Simulation summary

| compound | case | functional | remark | log10 of the permeability coefficient in mol/(m·s·Pa) at infinite dilution and 25 °C, median over 5 simulation cells | log10 of the permeability coefficient in mol/(m·s·Pa) at infinite dilution and 200 °C, median over 5 simulation cells | log10 of the permeability coefficient in mol/(m·s·Pa) at infinite dilution and 400 °C, median over 5 simulation cells | log10 of the permeability coefficient in mol/(m·s·Pa) at infinite dilution and 900 °C, median over 5 simulation cells |
|---|---|---|---|---|---|---|---|
| amorphous SiO2 of ordinary density, built by bond switching | one Ar atom | transition-state theory on PBE0-D3(BJ) on r2SCAN+rVV10 geometries | the same calculation in r2SCAN+rVV10 missed its lab check on average over such films; the glass is a bond-switching model; uncertain by an order of magnitude or more; this model of silica is too open, and so too permeable | -32.1 | -25.5 | -22.1 | -18.7 |